Computed values

| compound | symmetry | method | barium 5p occupation number per atom | band center ε_5p − EF of occupied Ba states [eV] | bismuth 6s occupation number per atom | band center ε_6s − EF of occupied Bi states [eV] | bismuth 6p occupation number per atom | band center ε_6p − EF of occupied Bi states [eV] |
|---|---|---|---|---|---|---|---|---|
| Ba4Bi3 | I-43d | r2SCAN+rVV10 | 6.0 | -13.35 | 1.8 | -9.38 | 4.8 | -0.80 |